Formula & Space group & System & Theory & Result \\
\hline
LaScAl2O6 & Imm2 & +4.5% biaxial strain in the (010) plane, other dimensions held & PET-OMat-S+D3(BJ) (machine-learned potential) & strain-induced change in total energy 54.42 meV atom⁻¹; ⟨σ$_∥$⟩ (tension positive) 16.74 GPa \\
WHfO4 & Cmmm & at 8 GPa & PBE & DOS within ~0.2 eV of E$_F$ 0.712 states/eV per atom \\
Mo2VReS8 & P-6m2 & -2% biaxial strain in the (0001) plane & PBE+D3(BJ) & strain perpendicular to the (0001) plane 1.008 % \\
SnSi$_5$C$_6$ & P3m1 & under uniaxial strain of +1.5% in the [11$\bar{2}$0] direction & PBE & theoretical min. direct gap 2.438 eV \\